Calculated properties

1. chalcopyrite AgAlSe2 (I-42d), Co substituting for Al, 25% Co: SCAN+rVV10 (remark: doubtful) net spin magnetisation per cell 2 Bohr magnetons
2. PtSSe (R-3m): LDA (remark: doubtful: it includes the strain energy of another functional's geometry) formation enthalpy -0.4 eV atom⁻¹
3. Y3Au2Ag3(10-10) surface (P-62m), 6.4 Å thin film: WC WF 2.9 eV
4. Sn5Si7 (Pmm2), neutral Si-site vacancy (site 3 of 7), supercell of 24 atoms: r2SCAN average outward displacement of the defect's nearest neighbors -0.153 angstrom, greatest distance moved by any host atom 0.313 angstrom
5. SrIr5Zn7 (C2), Au atom occupying a Zn lattice site (next to 5 Ir, 1 Sr and 4 Zn), 1 out of 14: HISS near-Fermi-level density of states (DOS, window half-width ≈ 0.4 eV) 0.346 states/eV per atom
6. HfTiGe2O8 (P2), neutral O-site vacancy (site 3 of 4), relative to the pure elements, supercell of 24 atoms: r2SCAN+D3(BJ) E_form 4.4 eV
7. V3Mo4 (R-3), W atom occupying a Mo lattice site (next to 2 Mo and 6 V), 1 out of 16: vdW-DF-cx (remark: doubtful: it includes the strain energy of another functional's geometry) substitution energy 0.1 eV
8. PtPdSi2(010) surface (Pmc21), 18.0 Å thin film: PBEsol E_surf 2.2 J m-2
9. SbFeO2F2 (C2/c), Hf substituting for Sb, 1 in 6: AM05 (remark: doubtful: it includes the strain energy of another functional's geometry) substitution energy -5.6 eV
10. ZrV2B2(100) surface (I4/mmm), 8.5 Å thin film: r2SCAN WF 4.2 eV
11. Ba2YMoO6(110) surface (Fm-3m), 11.8 Å thin film: BEEF-vdW near-Fermi-level density of states (DOS, window half-width ≈ 0.2 eV) 0.555 states/eV per atom
12. MgCdSe2 (P3m1), neutral Cd-site vacancy (site 1 of 3), relative to the pure elements, supercell of 48 atoms: r2SCAN (remark: doubtful) E_form 4.0 eV
13. LaYTiO5 (P1), neutral Ti-on-La antisite, 32-atom cell: r2SCAN+rVV10 net spin magnetisation per cell 1 Bohr magnetons, highest spin moment of any atom 0.444 Bohr magnetons
14. B2PAs (I-42d), (110) surface, 9.8 Å film: HISS CBM depth below vacuum 4.6 eV
15. Ti4NbGe3(101) surface (I4/mcm), 9.0 Å thin film: r2SCAN near-Fermi-level density of states (DOS, window half-width ≈ 0.2 eV) 0.898 states/eV per atom
16. BaIn2Ir4Sn4 (I-42m): PBEsol computed minimum direct band gap 0.346 eV
17. PtNi3(10-10) surface (R-3m), 6.0 Å thin film: HISS computed bandgap 0.0 eV
18. Hf4Ga2S (P-1): SCAN+rVV10 near-Fermi-level density of states (DOS, window half-width ≈ 0.4 eV) 0.566 states/eV per atom
19. SbAsTe3 (C2/m), Si atom occupying a Sb lattice site, 1 out of 6: rVV10 substitution energy 0.8 eV
20. CaHgSn (P63mc), (10-10) surface, 8.3 Å film: r2SCAN WF 4.0 eV
21. Ta4CrW3N4 (I4mm): PBEsol+DMFT computed bandgap 0.0 eV
22. Ba2Fe2OS2F2 (I4/mmm), neutral O-site vacancy, supercell of 36 atoms: r2SCAN average outward displacement of the defect's nearest neighbors -0.243 angstrom, greatest distance moved by any host atom 0.243 angstrom
23. ScSbSe2Te (P1), neutral Se self-interstitial, supercell of 40 atoms: ωB97X computed widest DOS gap near the Fermi level EF 5.546 eV, computed HOMO-LUMO gap 5.546 eV
24. Hf4SnGe (P4/mcc): HSE06 near-Fermi-level density of states (DOS, window half-width ≈ 0.4 eV) 0.306 states/eV per atom